compound	space group	theory	energy of mixing from Ba2Ga3Al4Ge and Ba2Ga3Al4Si in the P-4m2 structure [meV/atom]
tetragonal Ba4Ga6Al8SiGe	I-42m	SG4	-0.399